formula, symmetry, system, method, remark, surface formation energy [J m-2]
Y3ScC2Se2, P3m1, "(11-20) surface, 9.1 Å film", r²SCAN, -, 1.40
Mg2Ir3Sb, P-3m1, "(10-10) surface, 11.5 Å film", rev-vdW-DF2, doubtful: it includes the strain energy of another functional's geometry, 1.62
CoHfSi, Pnma, "(0 1 0) slab, 5.7 Å film", HSE06, doubtful: it includes the strain energy of another functional's geometry, 2.60
LiO3, Imm2, "(1 0 0) slab, 8.2 Å film", r²SCAN+rVV10, -, 0.51
Al2Cu4Y, I4/mmm, "(1 0 1) slab, 7.9 Å film", r²SCAN, -, 1.60
AgPdZr, P63/mmc, "(10-10) slab, 12.3 Å film", r²SCAN+SOC, doubtful: it includes the strain energy of another functional's geometry, 1.86
CuScCaSe3, P21/m, "(0 1 0) slab, 7.7 Å film", HSE06, -, 0.67
Pd2B, Pnnm, "(0 0 1) slab, 4.7 Å film", MACE-MPA-0 (machine-learned potential), -, 1.75
Ga3VTi4, I4/mcm, "(1 0 1) slab, 11.0 Å film", PBEsol, -, 2.13
AlBaGeF, P4/nmm, "(1 0 1) slab, 3.9 Å film", PBEsol, -, 0.67
Co6NbTa6, R-3m, "(10-11) slab, 4.2 Å film", MACE-MPA-0 (machine-learned potential), -, 2.90
SnCu2S3, Imm2, "(0 1 0) slab, 17.1 Å film", PBEsol, -, 0.37
MnBaPF, P4/nmm, "(1 0 0) slab, 7.9 Å film", PBEsol, -, 0.80
Tl2HgSnTe4, I-42m, "(100) surface, 16.8 Å film", mBEEF, doubtful: it includes the strain energy of another functional's geometry, 0.10
Ni3Ta2, P4/nmm, "(1 1 0) slab, 6.6 Å film", HSE06, doubtful: it includes the strain energy of another functional's geometry, 2.45
HfCoGe, Pnma, "(001) surface, 3.6 Å film", HSE06, doubtful: it includes the strain energy of another functional's geometry, 2.37